Simulation summary

TiCuAl (Imma) by DFT (PBEsol) (remark: doubtful: it relaxed to a cell whose proportions differ from the given one's by over 8%) → D(E) averaged from about 0.4 eV below to about 0.4 eV above EF 0.864 states/eV per atom, electron spin polarization in an energy window around EF -6.52 %, maximum site-projected spin moment 0.703 Bohr magnetons
Pt₄InP (P4/mmm, no. 123), neutral Pt vacancy defect (Vac_{Pt}), 24-atom supercell by DFT (LDA) → D(E) averaged from about 0.4 eV below to about 0.4 eV above EF 0.339 states/eV per atom